Task: estimate the r2SCAN meta-GGA result for CeRhPN (P4/nmm, #129).
Answer: resistivity at 300 K of a square wire 8 nm wide in r2SCAN 42.0 μΩ cm

Task: estimate the r2SCAN meta-GGA result for LaCd3 (Fm-3m, #225).
Answer: resistivity at 300 K of a square wire 8 nm wide in r2SCAN 35.7 μΩ cm